First-principles data

HSE06 hybrid DFT run on NbV3O10 in P1, at 6 GPa finished: calculated band gap = 2.98 eV
HSE06+D3(BJ) run on CH3N3O2Se in P-1, at 6 GPa finished: calculated band gap = 4.84 eV
HSE06+D3 run on Al2GaSe3 in C2/m, on the lattice of Al2GaS3 finished: calculated band gap = 2.10 eV
SCAN0 run on C10H6Tl2F4N4 in C2/m finished: calculated band gap = 3.80 eV
r2SCAN meta-GGA run on Co10CuPd in P-6m2 finished: calculated band gap = 0.00 eV
DFT (PBEsol) run on KErO2 in R-3m, +1.6% uniaxial strain along [0001] (remark: doubtful: the run may have ended in a false, metastable or unconverged electronic or spin state) finished: calculated band gap = 0.00 eV
r2SCAN meta-GGA run on BeHgZn2Se4 in R3m, ε_[0001] = +1%, uniaxial finished: calculated band gap = 0.75 eV
PBEsol+SOC run on Mn2Fe5Pt3 in P2/m (remark: doubtful) finished: calculated band gap = 0.00 eV
HSE06 hybrid DFT run on PbMgYTaO6 in F-43m finished: calculated band gap = 4.55 eV
HSE06 hybrid DFT run on AgCrTe2 in R-3m (remark: doubtful) finished: calculated band gap = 0.22 eV
r2SCAN meta-GGA run on Mg6SeS2Te3 in P31m finished: calculated band gap = 2.21 eV
DFT (PBEsol) run on Cs2CaZn2Te4 in C2/m finished: calculated band gap = 1.30 eV
r2SCAN meta-GGA run on MoRu2RhAl2 in P4mm finished: calculated band gap = 0.00 eV
HSE06+D3(BJ) run on HfTa2S2Se4 in P3m1, (0001) in-plane biaxial strain of +1.5% finished: calculated band gap = 0.00 eV
DFT-LDA run on C20H12F2N4O4 in C2/c, (100) in-plane biaxial strain of +1.5% finished: calculated band gap = 1.42 eV
r2SCAN+rVV10 run on Ti2Al7 in Fmmm finished: calculated band gap = 0.00 eV
r2SCAN meta-GGA run on Sc2AgLi in Cmcm, using the Sc2AgZn cell parameters finished: calculated band gap = 0.00 eV
GW (G₀W₀@PBE) run on HgCl2 in Pnma, (100) in-plane biaxial strain of +1.5% finished: calculated band gap = 5.22 eV [measured: unstrained HgCl2 (Pnma): band gap = 4.4 eV]
TASK run on TiMoGe in Pnma, +2% uniaxial strain along [010], other dimensions held finished: calculated band gap = 0.00 eV
PBEsol+DMFT run on CoNi4Al5 in P3m1, at 2 GPa finished: calculated band gap = 0.00 eV
DFT (PBEsol) run on sigma-Ta2Al in P42/mnm, -0.5% uniaxial strain along [100] finished: calculated band gap = 0.00 eV [measured: unstrained Ta2Al (P42/mnm): band gap = 0 eV (metallic, no gap)]
HSEsol run on WTiS4 in Cm finished: calculated band gap = 0.00 eV
DFT (PBEsol) run on Y8Ni in P-62m finished: calculated band gap = 0.00 eV
DFT-LDA run on Hf2MnCo3 in R-3m finished: calculated band gap = 0.00 eV
HSE06 hybrid DFT run on ZnIrBr6 in P-3 finished: calculated band gap = 0.00 eV
DFT-LDA run on ZrNbC2 in P4/mmm, on the lattice of TiNbC2 finished: calculated band gap = 0.00 eV
LAK run on Sn2Sc2Te5 in P-3m1 (remark: doubtful: the gap is so narrow that the bands may be crossed or inverted) finished: calculated band gap = 0.12 eV
DFT (PBEsol) run on NaInGa4Se8 in P-42m finished: calculated band gap = 0.55 eV
r2SCAN+D3(BJ) run on C26H8F4N4S2 in P21/c, at 0.5 GPa finished: calculated band gap = 0.39 eV
DFT (PBEsol) run on CaPdGe in P21/c, using the CaPdSi cell parameters finished: calculated band gap = 0.00 eV
HSE06 hybrid DFT run on La2SbSe in Fd-3m, (001) in-plane biaxial strain of +2.4% finished: calculated band gap = 0.00 eV
HSE06+D3(BJ) run on PF3 in P63, at 2 GPa finished: calculated band gap = 7.44 eV